First-principles data

We ran DFT (PBEsol) on Al$_{5}$InGa$_{2}$Sb$_{4}$As$_{4}$ [P1, triclinic] and found that its energy of mixing from Al5Ga3Sb4As4 and Al5In3Sb4As4 in the Cm structure is 4.722 meV/atom.